First-principles data

1. the reaction cyclo[C(C(CH2)2)CCHC(CH3)CHCH]* → cyclo[C(C(CH)(CH2))CCHC(CH3)CHCH]* + H* on Ru(10-15): harmonic transition-state theory on r²SCAN+rVV10//rev-vdW-DF2 (remark: the same calculation in rev-vdW-DF2 missed its lab check on barriers) log10 of the forward rate constant in s⁻¹ (200 °C) 8.9, log10 of the forward rate constant in s⁻¹ (300 °C) 9.7, log10 of the forward rate constant in s⁻¹ (400 °C) 10.3, log10 of the backward rate constant in s⁻¹ (300 °C, per site at unit coverages) 5.0
2. F-transfer step from adsorbed MoF$_{5}$ to the Mo(110) surface, MoF$_{5}$* → MoF$_{4}$* + F*: harmonic transition-state theory on rev-vdW-DF2 (remark: this method missed its lab check on barriers; it probably has a faster way to split) log10 of the forward rate constant in s⁻¹ (200 °C) 11.3, log10 of the forward rate constant in s⁻¹ (300 °C) 11.4, log10 of the forward rate constant in s⁻¹ (400 °C) 11.6, log10 of the backward rate constant in s⁻¹ (300 °C, per site at unit coverages) 5.7, log10 of the reaction probability per collision from the gas (300 °C) 0.0
3. Cl-transfer step from adsorbed Al(CH$_{3}$)$_{3}$Cl to the Rh(211) surface, Al(CH$_{3}$)$_{3}$Cl* → Al(CH$_{3}$)$_{3}$* + Cl*: harmonic transition-state theory on optB88-vdW//rev-vdW-DF2 (remark: the same calculation in rev-vdW-DF2 missed its lab check on barriers; a pose with a barely broken bond is lower; the saddle is mainly another motion than the bond's breaking; further bonds break past the saddle) log10 of the forward rate constant in s⁻¹ (200 °C) 11.1, log10 of the forward rate constant in s⁻¹ (300 °C) 11.4, log10 of the forward rate constant in s⁻¹ (400 °C) 11.6
4. elementary step H$_{2}$O* + F* → HF* + OH* on Ir(211): harmonic transition-state theory on r²SCAN+rVV10//rev-vdW-DF2 (remark: the same calculation in rev-vdW-DF2 missed its lab check on barriers; the saddle is mainly another motion than the bond's breaking) log10 of the forward rate constant in s⁻¹ (200 °C, per site at unit coverages) 8.0, log10 of the forward rate constant in s⁻¹ (300 °C, per site at unit coverages) 8.4, log10 of the forward rate constant in s⁻¹ (400 °C, per site at unit coverages) 8.8, log10 of the backward rate constant in s⁻¹ (300 °C, per site at unit coverages) 9.9